Simulation summary

compound	space group	system	method	surface energy [J/m²]
Ca₃Au₂Bi₂(1 1 1) surface	Cmmm	-	r2SCAN+rVV10	0.75
Ba₂GaSnN(0 0 1) surface	P2₁/m	-	DFT (r2SCAN)	0.48
V₂GaC MAX phase(101̄0) surface	-	-	DFT (r2SCAN)	2.09
Sr2Cu2HfSe5	C2/m	(31-1) surface	r2SCAN+rVV10	0.52
Mg4Ga8Sn3SiN16	I-4m2	(100) surface	DFT (r2SCAN)	1.90
Ca₃Ni₂Ga₉(0 0 1) surface	Immm	no spin	r2SCAN+rVV10	1.17
Y₂IrGe(2 0 1̄) surface	P2₁/m	-	DFT (r2SCAN)	1.14
Sb₃AsSe₆(011̄5) surface	R3	-	DFT (r2SCAN)	0.20